Simulation summary

| crystal | symmetry | system | functional | remark | result |
|---|---|---|---|---|---|
| ZnInGaO₄ (indium gallium zinc oxide) | R3m | vacant O lattice site, ordered structure, O site coordinated by 3 Ga and 1 Zn, neutral charge state, directionally averaged | r2SCAN + T-matrix and Boltzmann transport | this method missed its lab check; the real, disordered material conducts heat much less well; a lower structure may have been missed; this charge state may not be the stable one | critical defect concentration for a 10% drop in κL at 300 K 6e+19 cm^-3 |
| C on Si's site with added H near the interface of HfO2/SiO2 on Si0.75Ge0.25(001) strained to Si | - | 3.1 Å from interface 1 into the Si₀.₇₅Ge₀.₂₅, whose upper (001) face abuts SiO₂ | HSE06 | one site in one model | total spin moment in charge state -1 0.00 μ_B |